Computed values

amorphous indium gallium zinc oxide with an atomic ratio of In:Ga:Zn = 4:2:3, In atom (bonded to 5 O; 3.20 Å from the defect) at an O vacancy holding one H (charge -1; as H on metal; the missing O was bonded to 1 In, 1 Ga and 2 Zn; nearest metals Zn at 1.6 Å, In at 2.0 Å, In at 2.2 Å, Zn at 2.3 Å and Ga at 3.0 Å) / LAK on r2SCAN geometries (remark: such values missed their lab check, which had only other elements; a learned potential made the glass; it may ionize in a larger cell; metals trap two of the electrons, and in HSE06 such forms are almost never as stable as charge +1) / quadrupole coupling C_Q of ¹¹⁵In 153 MHz
amorphous indium gallium zinc oxide with an atomic ratio of In:Ga:Zn = 4:1:1, In atom (bonded to 5 O; 3.73 Å from the defect) at an O vacancy holding one H (charge +1; as H on metal; the missing O was bonded to 2 In and 2 Ga; nearest metals Ga at 1.8 Å, Ga at 2.0 Å, In at 2.3 Å, In at 2.4 Å and Ga at 3.4 Å) / HSE06 on r2SCAN geometries (remark: such values missed their lab check, which had only other elements; a learned potential made the glass) / quadrupole coupling C_Q of ¹¹⁵In -232 MHz
amorphous indium gallium zinc oxide with an atomic ratio of In:Ga:Zn = 10:1:1, In atom (neighbours O at 2.05, 2.15, 2.16 and 2.18 Å; H at 1.84 Å; nearest metal In at 3.21 Å; 1.84 Å from the defect) at interstitial H (charge -1; as H on metal; nearest metals In at 1.8 Å, In at 1.9 Å, Ga at 3.1 Å, Ga at 3.3 Å and In at 3.3 Å) / r2SCAN (remark: such values missed their lab check, which had only other elements; a learned potential made the glass; usually not the lowest form at this charge; includes a lasting rearrangement of the glass) / quadrupole coupling C_Q of ¹¹⁵In 208 MHz / field-gradient asymmetry η 0.80
amorphous indium gallium zinc oxide with an atomic ratio of In:Ga:Zn = 2:1:2, In atom (bonded to 5 O and 1 H; to 5 O without the defect; 2.11 Å from the defect) at an O vacancy holding one H (charge -1; as H on metal; the missing O was bonded to 3 In and 1 Ga; nearest metals Ga at 1.6 Å, In at 2.2 Å, In at 2.4 Å, In at 2.5 Å and Ga at 3.4 Å) / r2SCAN (remark: such values missed their lab check, which had only other elements; a learned potential made the glass; it may ionize in a larger cell; metals trap two of the electrons, and in HSE06 such forms are almost never as stable as charge +1; includes a lasting rearrangement of the glass) / quadrupole coupling C_Q of ¹¹⁵In -234 MHz / field-gradient asymmetry η 0.73
amorphous InZnO_x (In/Zn = 1/2), In atom (bonded to 6 O; to 5 O without the defect; 3.53 Å from the defect) at an O vacancy (charge +2; the missing O was bonded to 2 In and 2 Zn; nearest metals In at 2.2 Å, Zn at 2.3 Å, Zn at 2.4 Å, In at 2.6 Å and Zn at 3.4 Å) / LAK on r2SCAN geometries (remark: such values missed their lab check, which had only other elements; a learned potential made the glass; includes a lasting rearrangement of the glass) / quadrupole coupling C_Q of ¹¹⁵In 228 MHz
low-density amorphous InGaZnO$_{4}$ (5.24 g/cm³), In atom (bonded to 5 O; 2.44 Å from the defect) at an O vacancy holding two H (charge +2; as one H on metal and a hydroxyl; the missing O was bonded to 2 In and 1 Ga; nearest metals Ga at 1.8 Å, In at 2.3 Å, In at 2.4 Å, Ga at 3.2 Å and In at 3.4 Å) / r2SCAN (remark: such values missed their lab check, which had only other elements; a learned potential made the glass) / quadrupole coupling C_Q of ¹¹⁵In 247 MHz / field-gradient asymmetry η 0.87
amorphous indium gallium zinc oxide with an atomic ratio of In:Ga:Zn = 3:1:1, In atom (bonded to 5 O; 3.78 Å from the defect) at an O vacancy holding two H (charge 0; as two H on metals; the missing O was bonded to 2 In and 2 Zn; nearest metals Zn at 1.9 Å, In at 2.2 Å, Zn at 2.5 Å, In at 2.5 Å and Zn at 3.0 Å) / r2SCAN (remark: such values missed their lab check, which had only other elements; a learned potential made the glass) / quadrupole coupling C_Q of ¹¹⁵In 293 MHz / field-gradient asymmetry η 0.46
glassy In$_{2}$O$_{3}$, In atom (bonded to 5 O and 1 H; to 5 O without the defect; 2.25 Å from the defect) at an O vacancy holding one H (charge +1; as H on metal; the missing O was bonded to 4 In; nearest metals In at 1.8 Å, In at 2.6 Å, In at 2.6 Å, In at 3.6 Å and In at 3.6 Å) / HSE06 on r2SCAN geometries (remark: such values missed their lab check, which had only other elements; a learned potential made the glass; includes a lasting rearrangement of the glass) / quadrupole coupling C_Q of ¹¹⁵In -346 MHz
amorphous In-Ga-Zn oxide (In:Ga:Zn = 2:1:1), In atom (bonded to 5 O at 2.08 to 2.29 Å), defect-free, quenched sample 5 / HSE06 on r2SCAN geometries (remark: such values missed their lab check, which had only other elements; a learned potential made the glass) / quadrupole coupling C_Q of ¹¹⁵In 123 MHz
amorphous indium gallium zinc oxide with an atomic ratio of In:Ga:Zn = 1:1:2, In atom (bonded to 6 O at 2.12 to 2.50 Å), defect-free, quenched sample 4 / r2SCAN (remark: such values missed their lab check, which had only other elements; a learned potential made the glass) / quadrupole coupling C_Q of ¹¹⁵In 140 MHz / field-gradient asymmetry η 0.50
amorphous InGaO_x (In/Ga = 3/1), In atom (bonded to 5 O at 2.04 to 2.13 Å), defect-free, quenched sample 1 / r2SCAN with semicore states (remark: such values missed their lab check, which had only other elements; a learned potential made the glass) / quadrupole coupling C_Q of ¹¹⁵In 299 MHz
amorphous indium gallium zinc oxide with an atomic ratio of In:Ga:Zn = 2:2:1, In atom (bonded to 6 O; 3.39 Å from the defect) at interstitial H (charge -1; as H on metal; nearest metals In at 1.9 Å, In at 2.0 Å, Ga at 2.8 Å, Ga at 3.0 Å and In at 3.3 Å) / HSE06 on r2SCAN geometries (remark: such values missed their lab check, which had only other elements; a learned potential made the glass; usually not the lowest form at this charge; the sign means little, as η is near 1) / quadrupole coupling C_Q of ¹¹⁵In 173 MHz
amorphous In-Ga oxide (In:Ga = 1:5), In atom (bonded to 5 O; 3.82 Å from the defect) at an O vacancy (charge +2; the missing O was bonded to 3 Ga; nearest metals Ga at 1.7 Å, Ga at 2.1 Å, Ga at 2.2 Å, Ga at 2.4 Å and Ga at 3.2 Å) / r2SCAN (remark: such values missed their lab check, which had only other elements; a learned potential made the glass) / quadrupole coupling C_Q of ¹¹⁵In -288 MHz / field-gradient asymmetry η 0.70
amorphous indium gallium zinc oxide with an atomic ratio of In:Ga:Zn = 1:2:1, In atom (bonded to 5 O; 3.95 Å from the defect) at interstitial H (charge -1; as a hydroxyl; nearest metals Ga at 2.5 Å, Ga at 2.6 Å, Zn at 2.6 Å, In at 2.8 Å and Ga at 2.8 Å) / LAK on r2SCAN geometries (remark: such values missed their lab check, which had only other elements; a learned potential made the glass; it may ionize in a larger cell; metals trap two of the electrons, and in HSE06 such forms are almost never as stable as charge +1) / quadrupole coupling C_Q of ¹¹⁵In -309 MHz
amorphous indium gallium zinc oxide with an atomic ratio of In:Ga:Zn = 5:1:3, In atom (bonded to 5 O and 1 H; to 6 O without the defect; 2.05 Å from the defect) at an O vacancy holding one H (charge +1; as H on metal; the missing O was bonded to 3 In and 1 Zn; nearest metals In at 2.0 Å, In at 2.4 Å, In at 2.5 Å, Zn at 2.9 Å and In at 3.4 Å) / HSE06 on r2SCAN geometries (remark: such values missed their lab check, which had only other elements; a learned potential made the glass; the structure isn't a minimum in HSE06) / quadrupole coupling C_Q of ¹¹⁵In 170 MHz
amorphous In-Ga-Zn oxide (In:Ga:Zn = 3:2:1), In atom (bonded to 6 O and 1 H; to 6 O without the defect; 2.27 Å from the defect) at an O vacancy holding one H (charge +1; as H on metal; the missing O was bonded to 2 In and 2 Ga; nearest metals In at 2.0 Å, Ga at 2.3 Å, In at 2.3 Å, Ga at 2.4 Å and In at 2.9 Å) / r2SCAN (remark: such values missed their lab check, which had only other elements; a learned potential made the glass) / quadrupole coupling C_Q of ¹¹⁵In 163 MHz / field-gradient asymmetry η 0.30
amorphous In-Zn oxide (In:Zn = 1:1), In atom (with a share of the trapped electrons; neighbours O at 2.11, 2.14, 2.26 and 2.46 Å; nearest metal In at 2.83 Å; 1.69 Å from the defect) at an O vacancy holding one H (charge -1; as H on metal; the missing O was bonded to 3 In and 1 Zn; nearest metals In at 1.7 Å, In at 2.3 Å, In at 2.5 Å, In at 2.5 Å and Zn at 3.5 Å) / LAK on r2SCAN geometries (remark: such values missed their lab check, which had only other elements; a learned potential made the glass; it may ionize in a larger cell; metals trap two of the electrons, and in HSE06 such forms are almost never as stable as charge +1) / quadrupole coupling C_Q of ¹¹⁵In -168 MHz / field-gradient asymmetry η 0.67
amorphous In-Zn oxide (In:Zn = 5:1), In atom (bonded to 5 O; 2.26 Å from the defect) at an O vacancy holding one H (charge +1; as H on metal; the missing O was bonded to 4 In; nearest metals In at 2.2 Å, In at 2.3 Å, In at 2.5 Å, In at 2.7 Å and Zn at 2.9 Å) / r2SCAN (remark: such values missed their lab check, which had only other elements; a learned potential made the glass) / quadrupole coupling C_Q of ¹¹⁵In -196 MHz / field-gradient asymmetry η 0.25
amorphous In-Ga-Zn oxide (In:Ga:Zn = 1:1:4), In atom (bonded to 5 O; 2.47 Å from the defect) at interstitial H (charge +1; as a hydroxyl; nearest metals In at 2.5 Å, Zn at 2.5 Å, Zn at 2.5 Å, Zn at 2.7 Å and In at 2.8 Å) / LAK on r2SCAN geometries (remark: such values missed their lab check, which had only other elements; a learned potential made the glass; includes a lasting rearrangement of the glass) / quadrupole coupling C_Q of ¹¹⁵In 211 MHz
amorphous indium gallium zinc oxide with an atomic ratio of In:Ga:Zn = 1:3:6, In atom (bonded to 5 O; 2.72 Å from the defect) at interstitial H (charge -1; as a hydroxyl; nearest metals Ga at 2.4 Å, Zn at 2.6 Å, In at 2.7 Å, In at 2.7 Å and Zn at 3.0 Å) / r2SCAN (remark: such values missed their lab check, which had only other elements; a learned potential made the glass; metals trap two of the electrons, and in HSE06 such forms are almost never as stable as charge +1) / quadrupole coupling C_Q of ¹¹⁵In 241 MHz / field-gradient asymmetry η 0.71
amorphous InGaO_x (In/Ga = 1/1), In atom (bonded to 5 O; 3.37 Å from the defect) at interstitial H (charge -1; as a hydroxyl; nearest metals Ga at 2.3 Å, In at 2.5 Å, In at 2.8 Å, In at 3.1 Å and In at 3.4 Å) / LAK on r2SCAN geometries (remark: such values missed their lab check, which had only other elements; a learned potential made the glass; metals trap two of the electrons, and in HSE06 such forms are almost never as stable as charge +1; includes a lasting rearrangement of the glass) / quadrupole coupling C_Q of ¹¹⁵In 210 MHz
amorphous InZnO_x (In/Zn = 1/3), In atom (bonded to 6 O at 2.09 to 2.40 Å), defect-free, quenched sample 1 / LAK on r2SCAN geometries (remark: such values missed their lab check, which had only other elements; a learned potential made the glass) / quadrupole coupling C_Q of ¹¹⁵In 282 MHz